| Compound | System | Method | Remark | Result |
|---|---|---|---|---|
| aqueous Ge-Si scission with HF as the etching species (Ge(OH)F2-SiH3 cluster for SiGe) | 3 further explicit waters, etchant at 1 mol/L, an alternative to the lowest path found, associative path | LC-ωPBE-D3(BJ)/SMD//B3LYP-D4 | this method missed its lab check; ωB97M-V's barriers for Ge and SiGe are far above those from measured etch rates | Gibbs energy barrier at 25 °C (largest rise from the reactants or any minimum reached first) 198.1 kJ/mol |
| the aqueous cleavage of the Si-O bond of Si(OH)-O at a corner of the cube Si8O12, whose other corners bear H (a cluster model of SiO2) by HF with H3O⁺ | 3 further explicit waters, etchant at 1 mol/L, its parts already together, associative path | r2SCAN-D4/SMD//B3LYP-D4 | this method missed its lab check | Gibbs energy barrier at 25 °C (largest rise from the reactants or any minimum reached first) 72.7 kJ/mol; log10 of the Eyring rate per bond in s⁻¹ (25 °C, 1 mol/L of preassociated etchant) 0.1 |
| Si–N bond cleavage in Si(CH3)(OH)2-NHSiH3 (SiCN cluster model) by HF2⁻ and NH4⁺ in aqueous solution | 3 further explicit waters, etchant at 1 mol/L, its parts already together, associative path | LC-ωPBE-D3(BJ)/SMD//B3LYP-D4 | this method missed its lab check; ωB97M-V's Si-N barriers are far below those from measured etch rates | Gibbs energy barrier at 25 °C (largest rise from the reactants or any minimum reached first) 60.8 kJ/mol; log10 of the Eyring rate per bond in s⁻¹ (25 °C, 1 mol/L of preassociated etchant) 2.1 |
| the aqueous cleavage of the Zr-O bond of Zr(OH)3-OZr(OH)3 (a cluster model of ZrO2) by H2PO4⁻ | 3 further explicit waters, etchant at 1 mol/L, an alternative to the lowest path found, a path on which the metal first binds the new group | r2SCAN-D4/SMD//B3LYP-D4 | this method missed its lab check; the metal has fewer neighbors than in many solids, so may react far more easily than its film; the metal may hold too few waters; ωB97M-V's barriers on metals are below measured ones; forms with a further bridge, which can be much lower, were left out | Gibbs energy barrier at 25 °C (largest rise from the reactants or any minimum reached first) 41.1 kJ/mol |
| the aqueous cleavage of the Ge-Si bond of GeH2(SiH3)-SiH3 (a cluster model of SiGe) by water | no further explicit waters, etchant at 1 mol/L, direct path with no adduct | PBE0-D3(BJ)/SMD//B3LYP-D4 | this method missed its lab check; ωB97M-V's barriers for Ge and SiGe are far above those from measured etch rates | Gibbs energy barrier at 25 °C (largest rise from the reactants or any minimum reached first) 209.9 kJ/mol; log10 of the Eyring rate per bond in s⁻¹ (25 °C, in pure water) -24.0 |
| aqueous-phase Si–F scission of Si(OH)3-F by the OH⁻ ion | no further explicit waters, etchant at 1 mol/L, associative path | DLPNO-CCSD(T)/CBS//B3LYP-D4 plus ωB97M-V/SMD solvation | this method missed its lab check; with so few waters the barrier may be far off | Gibbs energy barrier at 25 °C (largest rise from the reactants or any minimum reached first) 59.2 kJ/mol; log10 of the Eyring rate per bond in s⁻¹ (25 °C, 1 mol/L of etchant) 2.4 |
| Ge–Si bond cleavage in Ge(SiH3)2(OH)-SiH3 (SiGe cluster model) by OH⁻ and N(CH3)4⁺ in aqueous solution | 3 further explicit waters, etchant at 1 mol/L, its parts already together, associative path | LC-ωPBE-D3(BJ)/SMD//B3LYP-D4 | this method missed its lab check; ωB97M-V's barriers for Ge and SiGe are far above those from measured etch rates | Gibbs energy barrier at 25 °C (largest rise from the reactants or any minimum reached first) 95.2 kJ/mol; log10 of the Eyring rate per bond in s⁻¹ (25 °C, 1 mol/L of preassociated etchant) -3.9 |
| rupture of the Si–N linkage of Si(CH2SiH3)(OH)2-NHSiH3 (a molecular model of SiCN) on attack by HF together with HCl in water | 3 further explicit waters, etchant at 1 mol/L, its parts already together, associative path | r2SCAN-D4/SMD//B3LYP-D4 | this method missed its lab check; ωB97M-V's Si-N barriers are far below those from measured etch rates | Gibbs energy barrier at 25 °C (largest rise from the reactants or any minimum reached first) 25.4 kJ/mol; log10 of the Eyring rate per bond in s⁻¹ (25 °C, 1 mol/L of preassociated etchant) 8.4 |
| aqueous-phase H2O2 oxidation of the Si(SiH3)F2-SiH3 cluster model of Si at its Si-Si bond | 6 further explicit waters, etchant at 1 mol/L, multistep oxidation | PBE0-D3(BJ)/SMD//B3LYP-D4 | this method missed its lab check | Gibbs energy barrier at 25 °C (largest rise from the reactants or any minimum reached first) 49.7 kJ/mol; log10 of the Eyring rate per bond in s⁻¹ (25 °C, 1 mol/L of etchant) 4.1 |
| aqueous Ge-O scission with H3PO4 as the etching species (Ge(OH)3-OGe(OH)3 cluster for GeO2) | 2 further explicit waters, etchant at 1 mol/L, associative path | PBE0-D3(BJ)/SMD//B3LYP-D4 | this method missed its lab check | Gibbs energy barrier at 25 °C (largest rise from the reactants or any minimum reached first) 34.3 kJ/mol; log10 of the Eyring rate per bond in s⁻¹ (25 °C, 1 mol/L of etchant) 6.8 |
| hydrolytic cleavage of the silicon–germanium bond of the SiGe model compound Si(GeH3)(OH)F-GeH3 by H2O in an aqueous medium | 3 further explicit waters, in pure water, associative path | ωB97M-V/SMD//B3LYP-D4 | this method missed its lab check; ωB97M-V's barriers for Ge and SiGe are far above those from measured etch rates | Gibbs energy barrier at 25 °C (largest rise from the reactants or any minimum reached first) 69.5 kJ/mol; log10 of the Eyring rate per bond in s⁻¹ (25 °C, in pure water) 0.6 |
| OH⁻ attack on a SiF3-NHCH3 cluster representing SiCN with Si–N bond rupture in aqueous medium | 3 further explicit waters, etchant at 1 mol/L, an alternative to the lowest path found, associative path | r2SCAN-D4/SMD//B3LYP-D4 | this method missed its lab check; ωB97M-V's Si-N barriers are far below those from measured etch rates | Gibbs energy barrier at 25 °C (largest rise from the reactants or any minimum reached first) 35.4 kJ/mol |
| the aqueous cleavage of the Ti-N bond of TiF3-NH2 (a cluster model of the oxidised surface of a nitride of Ti) by acid hydrolysis with H3O⁺ | 3 further explicit waters, etchant at 1 mol/L, hydrolysis | LC-ωPBE-D3(BJ)/SMD//B3LYP-D4 | this method missed its lab check; the metal has fewer neighbors than in many solids, so may react far more easily than its film; the metal may hold too few waters; ωB97M-V's barriers on metals are below measured ones | Gibbs energy barrier at 25 °C (largest rise from the reactants or any minimum reached first) 68.3 kJ/mol; log10 of the Eyring rate per bond in s⁻¹ (25 °C, 1 mol/L of etchant) 0.8 |
| the aqueous cleavage of the Ge-O bond of Ge(OGeH3)(OH)2-OGeH3 (a cluster model of GeO2) by acid hydrolysis with H3O⁺ | 3 further explicit waters, etchant at 1 mol/L, an alternative to the lowest path found, associative path | PBE0-D3(BJ)/SMD//B3LYP-D4 | this method missed its lab check; probably too high, as the hydronium must stay beside the bond | Gibbs energy barrier at 25 °C (largest rise from the reactants or any minimum reached first) 49.8 kJ/mol |
| the aqueous cleavage of the Ga-O bond of GaCl2(H2O)-OGa(OH)2(H2O) (a cluster model of Ga2O3) by H3PO4 | 3 further explicit waters, etchant at 1 mol/L, a path on which the metal first binds the new group | LC-ωPBE-D3(BJ)/SMD//B3LYP-D4 | this method missed its lab check; a structure keeps a stray imaginary mode; the metal has fewer neighbors than in many solids, so may react far more easily than its film; the metal may hold too few waters; ωB97M-V's barriers on metals are below measured ones; forms with a further bridge, which can be much lower, were left out | Gibbs energy barrier at 25 °C (largest rise from the reactants or any minimum reached first) 37.9 kJ/mol; log10 of the Eyring rate per bond in s⁻¹ (25 °C, 1 mol/L of etchant) 6.2 |
| splitting of the silicon model compound Si(SiH3)(OH)2-SiH3 at the Si-Si bond by the HF2⁻ anion in water | 6 further explicit waters, etchant at 1 mol/L, associative path | ωB97M-V/C-PCM//B3LYP-D4 | this method missed its lab check | Gibbs energy barrier at 25 °C (largest rise from the reactants or any minimum reached first) 55.4 kJ/mol; log10 of the Eyring rate per bond in s⁻¹ (25 °C, 1 mol/L of etchant) 3.1 |
| NH3-mediated water attack that cleaves the Si–C bond of Si(OH)2F-CH3 (a molecular model of a low-κ organosilicate) in aqueous solution | 3 further explicit waters, etchant at 1 mol/L, associative path | DLPNO-CCSD(T)/CBS//B3LYP-D4 plus ωB97M-V/SMD solvation | this method missed its lab check | Gibbs energy barrier at 25 °C (largest rise from the reactants or any minimum reached first) 161.1 kJ/mol; log10 of the Eyring rate per bond in s⁻¹ (25 °C, 1 mol/L of etchant) -15.4 |
| reaction of H3O⁺(aq) with the low-k SiOCH model cluster Si(OH)3-CH3 that hydrolyzes the Si–C bond | 2 further explicit waters, etchant at 1 mol/L, an alternative to the lowest path found, dissociative path | ωB97M-V/C-PCM//B3LYP-D4 | this method missed its lab check; probably too high, as the hydronium must stay beside the bond | Gibbs energy barrier at 25 °C (largest rise from the reactants or any minimum reached first) 170.1 kJ/mol |
| aqueous Si-Si cleavage reaction between HF and the SiF3-SiH2F cluster model of silicon | 3 further explicit waters, etchant at 1 mol/L, associative path | r2SCAN-D4/SMD//B3LYP-D4 | this method missed its lab check | Gibbs energy barrier at 25 °C (largest rise from the reactants or any minimum reached first, even off the path) 95.4 kJ/mol; log10 of the Eyring rate per bond in s⁻¹ (25 °C, 1 mol/L of etchant) -3.9 |
| aqueous Sn(OH)F2-OSn(OH)3 + HF + H3O⁺ reaction (Sn–O cleavage, SnO2 cluster model) | 3 further explicit waters, etchant at 1 mol/L, its parts already together, a path on which the metal first binds the new group | r2SCAN-D4/SMD//B3LYP-D4 | this method missed its lab check; the metal has fewer neighbors than in many solids, so may react far more easily than its film; the metal may hold too few waters; ωB97M-V's barriers on metals are below measured ones; forms with a further bridge, which can be much lower, were left out | Gibbs energy barrier at 25 °C (largest rise from the reactants or any minimum reached first) 68.8 kJ/mol; log10 of the Eyring rate per bond in s⁻¹ (25 °C, 1 mol/L of preassociated etchant) 0.7 |
| aqueous cleavage of the Si-O bond of Si(OH)3-OPO(OH)2 (a cluster model of phosphosilicate glass) by HO2⁻ (keeping its O-O bond) | 3 further explicit waters, etchant at 1 mol/L, associative path | ωB97M-V/C-PCM//B3LYP-D4 | this method missed its lab check | Gibbs energy barrier at 25 °C (largest rise from the reactants or any minimum reached first) 69.8 kJ/mol; log10 of the Eyring rate per bond in s⁻¹ (25 °C, 1 mol/L of etchant) 0.6 |
| cleavage of the Si–O bond by aqueous F⁻ in the SiF3-OSi(OH)3 cluster model of SiO2 | no further explicit waters, etchant at 1 mol/L, associative path | DLPNO-CCSD(T)/CBS//B3LYP-D4 plus ωB97M-V/SMD solvation | this method missed its lab check; rough, as its top isn't a saddle; with so few waters the barrier may be far off | Gibbs energy barrier at 25 °C (largest rise from the reactants or any minimum reached first) 137.2 kJ/mol; log10 of the Eyring rate per bond in s⁻¹ (25 °C, 1 mol/L of etchant) -11.2 |
| aqueous cleavage of the Si-O bond of Si(OH)3-OC(O)CH3 (a cluster model of deposited SiO2) by water (helped by H3PO4) | 3 further explicit waters, etchant at 1 mol/L, associative path | ωB97M-V/SMD//B3LYP-D4 | this method missed its lab check | Gibbs energy barrier at 25 °C (largest rise from the reactants or any minimum reached first) 51.7 kJ/mol; log10 of the Eyring rate per bond in s⁻¹ (25 °C, 1 mol/L of etchant) 3.7; log10 of the second-order Eyring rate constant per bond in L mol⁻¹ s⁻¹ (25 °C, dilute limit) 3.7 |
| aqueous cleavage of the Si-C bond of Si(OH)F2-CH2SiH3 (a cluster model of SiC or SiCO) by water (helped by NH3) | 3 further explicit waters, etchant at 1 mol/L, associative path | r2SCAN-D4/SMD//B3LYP-D4 | this method missed its lab check | Gibbs energy barrier at 25 °C (largest rise from the reactants or any minimum reached first) 127.2 kJ/mol; log10 of the Eyring rate per bond in s⁻¹ (25 °C, 1 mol/L of etchant) -9.5 |